* Pt₂RhMg₃(101̄0) (space group P3̄m1), 11.4 Å thick: r2SCAN mean distance to the nearest neighbour 2.631 Å, distance between the film's outermost nuclei 10.31 Å, shortest distance between two atoms 2.506 Å
* NbMoS3Se (space group Cm), sheet, 2 layers: rVV10 mean distance to the nearest neighbour 2.480 Å, height between the outermost atoms 9.729 Å, mean spacing of the layers 6.222 Å
* Nb₂CuO₆(100) (space group P1̄), 3.6 Å thick: HSE06 (remark: not the ground state) mean distance to the nearest neighbour 1.838 Å, distance between the film's outermost nuclei 2.429 Å, shortest distance between two atoms 1.786 Å
* Te₂Se (space group R3m), free-standing 2D crystal, 2L: r2SCAN+D3(BJ) mean distance to the nearest neighbour 2.890 Å, height between the outermost atoms 9.958 Å, mean spacing of the layers 6.502 Å
* TaWAs₃(001) (space group C2/m), 8.0 Å thick: r2SCAN mean distance to the nearest neighbour 2.535 Å, distance between the film's outermost nuclei 6.095 Å, shortest distance between two atoms 2.506 Å
* FeSc₂Mg(110) (space group P4/mmm), 4.4 Å thick: r2SCAN mean distance to the nearest neighbour 2.591 Å, distance between the film's outermost nuclei 2.535 Å, shortest distance between two atoms 2.460 Å
* Cu₂GeSeTe₂(100) (space group Imm2), 8.5 Å thick: r2SCAN mean distance to the nearest neighbour 2.427 Å, distance between the film's outermost nuclei 6.617 Å, shortest distance between two atoms 2.343 Å
* BaLiP(112̄0) (space group P6̄m2), 4.4 Å thick: r2SCAN mean distance to the nearest neighbour 2.607 Å, distance between the film's outermost nuclei 2.615 Å, shortest distance between two atoms 2.317 Å
* Zn₆Ag₅Au(100) (space group C2/m), 6.8 Å thick: r2SCAN mean distance to the nearest neighbour 2.727 Å, distance between the film's outermost nuclei 4.727 Å, shortest distance between two atoms 2.716 Å
* NiPdCo₃Fe₅(110) (space group P4mm), 3.8 Å thick: PBEsol mean distance to the nearest neighbour 2.367 Å, distance between the film's outermost nuclei 2.087 Å, shortest distance between two atoms 2.301 Å
* Ga₃NPSb(100) (space group Imm2), 3.7 Å thick: r2SCAN mean distance to the nearest neighbour 2.139 Å, distance between the film's outermost nuclei 4.688 Å, shortest distance between two atoms 1.844 Å
* half-Heusler MgCuSb (space group F-43m), (110) surface, 10.9 Å film: r2SCAN mean distance to the nearest neighbour 2.614 Å, distance between the film's outermost nuclei 9.011 Å, shortest distance between two atoms 2.493 Å
* Hf2TiNbN4 (space group R3m), (11-20) surface, 7.8 Å film: r2SCAN mean distance to the nearest neighbour 2.077 Å, distance between the film's outermost nuclei 6.540 Å, shortest distance between two atoms 1.957 Å
* Ti₂ZrHfN₄(110) (space group P4mm), 11.0 Å thick: r2SCAN mean distance to the nearest neighbour 2.110 Å, distance between the film's outermost nuclei 9.124 Å, shortest distance between two atoms 2.014 Å
* Co₂NiSe₄(010) (space group C2/m), 7.1 Å thick: PBEsol mean distance to the nearest neighbour 2.265 Å, distance between the film's outermost nuclei 5.442 Å, shortest distance between two atoms 2.221 Å
* NbAgRb₂S₄, (010)-oriented slab, thickness ≈ 14 Å, O substituted for the outermost S: PBEsol mean distance to the nearest neighbour 2.426 Å, height between the outermost atoms 11.32 Å, distance from a replaced site to the nearest atom of the rest of the film 1.804 Å